* GaIn2N3 in Immm: PET-MAD-S 1.6 (machine-learned potential) polycrystalline shear modulus in the Voigt-Reuss-Hill approximation 107.7 GPa, aggregate Young's modulus Y (VRH) 274.4 GPa, Poisson's ratio (Hill) 0.274, vL (polycrystal) 6.503 km s⁻¹, transverse acoustic velocity vT in polycrystalline form 3.631 km s⁻¹, Debye temperature derived from elastic moduli 532.2 K
* In4AlPAs4 in Cm: SevenNet-l3i5+D3(BJ) (machine-learned potential) polycrystalline shear modulus in the Voigt-Reuss-Hill approximation 25.36 GPa, aggregate Young's modulus Y (VRH) 66.31 GPa, Poisson's ratio (Hill) 0.307, empirically estimated Vickers hardness 3.829 GPa, vL (polycrystal) 4.237 km s⁻¹, transverse acoustic velocity vT in polycrystalline form 2.234 km s⁻¹
* Ta2Mo3 in I4/mmm: PET-OMat-S (machine-learned potential) polycrystalline shear modulus in the Voigt-Reuss-Hill approximation 84.10 GPa, aggregate Young's modulus Y (VRH) 225.0 GPa, C11 385.1 GPa, C12 155.9 GPa, C13 155.6 GPa, C33 375.9 GPa
* AuSr2AsO6 in C2/m: MACE-MPA-0 (machine-learned potential) polycrystalline shear modulus in the Voigt-Reuss-Hill approximation 36.06 GPa, aggregate Young's modulus Y (VRH) 95.98 GPa, Poisson's ratio (Hill) 0.331, vL (polycrystal) 4.681 km s⁻¹, transverse acoustic velocity vT in polycrystalline form 2.353 km s⁻¹, Debye temperature derived from elastic moduli 327.1 K
* CdCa2O3 in Immm: DFT (r2SCAN) polycrystalline shear modulus in the Voigt-Reuss-Hill approximation 69.39 GPa, aggregate Young's modulus Y (VRH) 175.8 GPa, Poisson's ratio (Hill) 0.267, vL (polycrystal) 6.642 km s⁻¹, transverse acoustic velocity vT in polycrystalline form 3.747 km s⁻¹
* ZnPd2Ag in P4/mmm, relaxed from Cmmm: PET-MAD-S 1.6 (machine-learned potential) polycrystalline shear modulus in the Voigt-Reuss-Hill approximation 32.68 GPa, aggregate Young's modulus Y (VRH) 90.55 GPa, relative total energy (Fm-3m phase taken as zero) 5.48 meV per atom, Poisson's ratio (Hill) 0.385, vL (polycrystal) 4.071 km s⁻¹, transverse acoustic velocity vT in polycrystalline form 1.759 km s⁻¹
* NiAu6Nb in P4/mmm: PET-OMat-S (machine-learned potential) polycrystalline shear modulus in the Voigt-Reuss-Hill approximation 18.47 GPa, aggregate Young's modulus Y (VRH) 53.18 GPa, C11 157.9 GPa, C12 146.8 GPa, C13 137.0 GPa, C33 172.8 GPa
* CaLaGaGe in Amm2: PET-OMat-S (machine-learned potential) polycrystalline shear modulus in the Voigt-Reuss-Hill approximation 28.90 GPa, aggregate Young's modulus Y (VRH) 72.59 GPa, Poisson's ratio (Hill) 0.256, vL (polycrystal) 4.206 km s⁻¹, transverse acoustic velocity vT in polycrystalline form 2.409 km s⁻¹, Debye temperature derived from elastic moduli 266.3 K
* KFeO3 in R-3: MACE-MPA-0+D3(BJ) (machine-learned potential) polycrystalline shear modulus in the Voigt-Reuss-Hill approximation 26.02 GPa, aggregate Young's modulus Y (VRH) 66.72 GPa, Poisson's ratio (Hill) 0.282, vL (polycrystal) 5.077 km s⁻¹, transverse acoustic velocity vT in polycrystalline form 2.797 km s⁻¹, Debye temperature derived from elastic moduli 382.6 K
* Ca3PBrCl2 in P4/mmm: PET-MAD-S 1.6+D3(BJ) (machine-learned potential) polycrystalline shear modulus in the Voigt-Reuss-Hill approximation 29.62 GPa, aggregate Young's modulus Y (VRH) 71.85 GPa, C11 99.60 GPa, C12 10.01 GPa, C13 12.15 GPa, C33 107.8 GPa
* In4Ga3As4Sb3 in R3m: MACE-MPA-0 (machine-learned potential) polycrystalline shear modulus in the Voigt-Reuss-Hill approximation 22.01 GPa, aggregate Young's modulus Y (VRH) 57.31 GPa, C11 84.19 GPa, C12 33.35 GPa, C13 26.99 GPa, C33 90.71 GPa
* Cu4RhTa in F-43m: SevenNet-l3i5 (machine-learned potential) polycrystalline shear modulus in the Voigt-Reuss-Hill approximation 46.53 GPa, aggregate Young's modulus Y (VRH) 130.1 GPa, C11 293.2 GPa, C12 173.0 GPa, C44 39.17 GPa, Poisson's ratio (Hill) 0.398
* CsLaPbF6 in P321, P3 order with 40% unlike pairs: PET-MAD-S 1.6 (machine-learned potential) polycrystalline shear modulus in the Voigt-Reuss-Hill approximation 22.71 GPa, aggregate Young's modulus Y (VRH) 59.15 GPa, maximum zone-centre phonon frequency ω_max of the modelled cell 412.6 1/cm, energy relative to the P3 ordering with 60% unlike pairs 5.624 meV per atom, Poisson's ratio (Hill) 0.302, vL (polycrystal) 3.561 km s⁻¹
* B5PN2Sb2 in I-4m2: PET-OMAD-S (machine-learned potential) polycrystalline shear modulus in the Voigt-Reuss-Hill approximation 48.15 GPa, aggregate Young's modulus Y (VRH) 132.3 GPa, C11 302.4 GPa, C12 112.9 GPa, C13 100.5 GPa, C33 341.1 GPa
* Ni2AuSn2 in P3m1: PET-OMat-S (machine-learned potential) polycrystalline shear modulus in the Voigt-Reuss-Hill approximation 32.98 GPa, aggregate Young's modulus Y (VRH) 90.34 GPa, C11 160.3 GPa, C12 106.8 GPa, C13 76.31 GPa, C33 199.4 GPa
* Cu3FeHf4 in P4/mmm: SevenNet-0 (machine-learned potential) polycrystalline shear modulus in the Voigt-Reuss-Hill approximation 25.09 GPa, aggregate Young's modulus Y (VRH) 70.60 GPa, C11 158.6 GPa, C12 121.5 GPa, C13 112.5 GPa, C33 137.8 GPa